Computed values

DFT-LDA predicts that MnCoIn [I4mm] has a DOS near E_F (about ±0.2 eV) of 1.013 states/eV per atom, a ⟨v_F⟩ of 2.272 10⁵ m/s, a near-E_F spin polarization of -38.78 %, a largest local magnetic moment (spin contribution) of 2.925 Bohr magnetons, a magnetocrystalline anisotropy energy (positive for an easy axis) of 0.075 meV/atom and a magneto-crystalline anisotropy energy (MAE) per volume (positive values favour an easy axis) of 0.873 MJ/m³.
r2SCAN meta-GGA gives ScPd₆Si₂ [P6̄2m] a DOS near E_F (about ±0.2 eV) of 0.213 states/eV per atom, a modulus of rigidity (Hill average) of 36.37 GPa, a VRH Young's modulus of 101.4 GPa, an elastic modulus C11 of 225.5 GPa, an elastic modulus C12 of 181.9 GPa and an elastic modulus C13 of 130.9 GPa.
HSE06 hybrid DFT predicts that MnCoZn₂ [I4/mmm] (at 3 GPa) has a DOS near E_F (about ±0.2 eV) of 0.269 states/eV per atom, a near-E_F spin polarization of -10.26 % and a largest local magnetic moment (spin contribution) of 4.069 Bohr magnetons.
r2SCAN meta-GGA predicts that V₄W₄Sn [Imm2] has a DOS near E_F (about ±0.2 eV) of 0.928 states/eV per atom.
MS-PBEl predicts that Ge₂SnC₂ [Imm2] has a DOS near E_F (about ±0.2 eV) of 0.187 states/eV per atom.
DFT (PBEsol) predicts that Pt₇Al [Fm3̄m] (at 2 GPa) (remark: doubtful) has a DOS near E_F (about ±0.2 eV) of 1.055 states/eV per atom.
DFT (PBEsol) predicts that TiAg [Pm3̄m] (on the lattice of TiRu) has a DOS near E_F (about ±0.2 eV) of 1.234 states/eV per atom, a ⟨v_F⟩ of 2.923 10⁵ m/s, a near-E_F spin polarization of 11.49 %, an elastic modulus C11 of 256.7 GPa, an elastic modulus C12 of 261.8 GPa and an elastic modulus C44 of 103.8 GPa.
r2SCAN+D3(BJ) gives BaSr2Ca3 [P4/mmm] a DOS near E_F (about ±0.2 eV) of 1.400 states/eV per atom.
HSE06 hybrid DFT predicts that TaCo₃B₂ [P6/mmm] has a DOS near E_F (about ±0.2 eV) of 0.299 states/eV per atom.
When FeS (hexagonal) at ambient pressure is measured, the ordered moment is 4 μB (for Fe, neutron diffraction). PBEsol+SOC predicts that FeS (iron monosulfide) [P6̄m2] (at 3 GPa) (remark: not the ground state) has a DOS near E_F (about ±0.2 eV) of 0.984 states/eV per atom, a largest local magnetic moment (spin contribution) of 1.968 Bohr magnetons and a maximum magnitude of the site-projected orbital moment of 0.038 Bohr magnetons.
vdW-DF-C09 predicts that MgSc₂Ir [P4/mmm] (+1% biaxial strain in the (110) plane, other dimensions held) has a DOS near E_F (about ±0.2 eV) of 0.621 states/eV per atom, a ⟨v_F⟩ of 3.871 10⁵ m/s, an E(ε) − E(0) of 2.252 meV/atom and a direction-averaged in-plane stress σ_ip (positive for tension) of 1.631 GPa.
r2SCAN meta-GGA predicts that CrCo7 [P4/mmm] (+1.5% biaxial strain in the (001) plane) has a DOS near E_F (about ±0.2 eV) of 0.838 states/eV per atom, a near-E_F spin polarization of 5.99 % and a largest local magnetic moment (spin contribution) of 2.660 Bohr magnetons.
vdW-DF2 predicts that Co₄Pd₃Ni₃ [P3m1] has a DOS near E_F (about ±0.2 eV) of 1.131 states/eV per atom, a near-E_F spin polarization of -70.91 % and a largest local magnetic moment (spin contribution) of 1.799 Bohr magnetons.
MS2 predicts that Si3CGe2 [Imm2] (at 6 GPa) has a DOS near E_F (about ±0.2 eV) of 0.063 states/eV per atom.
r2SCAN meta-GGA gives ordered IrGa₀.₂Al₀.₈ [P4/mmm] a DOS near E_F (about ±0.2 eV) of 0.310 states/eV per atom, a modulus of rigidity (Hill average) of 105.7 GPa, a VRH Young's modulus of 278.0 GPa, an elastic modulus C11 of 350.4 GPa, an elastic modulus C12 of 204.2 GPa and an elastic modulus C13 of 192.4 GPa.
SCAN gives NiGa2 [P4/mmm] a DOS near E_F (about ±0.2 eV) of 0.465 states/eV per atom and a ⟨v_F⟩ of 6.836 10⁵ m/s.
HSE06 hybrid DFT predicts that Be₅Fe [F4̄3m] (+1.5% uniaxial strain along [001]) has a DOS near E_F (about ±0.2 eV) of 0.178 states/eV per atom, a near-E_F spin polarization of -48.74 % and a largest local magnetic moment (spin contribution) of 2.512 Bohr magnetons.
r2SCAN+SOC gives CaYLi2Pb2 [P-3m1] a DOS near E_F (about ±0.2 eV) of 0.410 states/eV per atom.
HSE06 hybrid DFT gives HfMoS₃Te [P3m1] a DOS near E_F (about ±0.2 eV) of 0.232 states/eV per atom.
HISS+SOC gives Ba₂IrO₄ [I4/mmm] (+2% biaxial strain in the (001) plane, other dimensions held) a DOS near E_F (about ±0.2 eV) of 0.206 states/eV per atom, an E(ε) − E(0) of 12.89 meV/atom and a direction-averaged in-plane stress σ_ip (positive for tension) of 6.366 GPa.
DFT (PBEsol) predicts that Ta3Cr2 [I4/mmm] has a DOS near E_F (about ±0.2 eV) of 1.125 states/eV per atom.
rVV10 gives Nb₂Rh [Fmmm] a DOS near E_F (about ±0.2 eV) of 1.024 states/eV per atom and a ⟨v_F⟩ of 4.217 10⁵ m/s.
GAM predicts that LiCuAg₃Zn₄ [Imm2] (+1% biaxial strain in the (010) plane) has a DOS near E_F (about ±0.2 eV) of 0.278 states/eV per atom, an E(ε) − E(0) of 1.297 meV/atom and a direction-averaged in-plane stress σ_ip (positive for tension) of 1.510 GPa.
BLYP gives Mn₃NP [Cmcm] a DOS near E_F (about ±0.2 eV) of 0.569 states/eV per atom, a near-E_F spin polarization of -53.28 % and a largest local magnetic moment (spin contribution) of 2.033 Bohr magnetons.